Formula & Case & Theory & Remark & Mean length of the B-Mo bonds to the surface [Å] & Mean length of the O-Mo bonds to the surface [Å] & Mean length of the C-Mo bonds to the surface [Å] & Mean Bader charge of a molecule's largest adsorbed fragment [e] & Change in the cell's dipole moment from the uninhibited surface (positive if its positive end points outward) [e Å] \\
\hline
bare Mo(110) & inhibitor layer of pinacolborane (bound by HBpin → BC6H12O2* + ½ H2), 1.54 nm² cell, 0.7 molecules per nm² & r2SCAN+rVV10 & this form may be reached only by further steps & 2.36 & 2.21 & 2.38 & -1.16 & 0.76 \\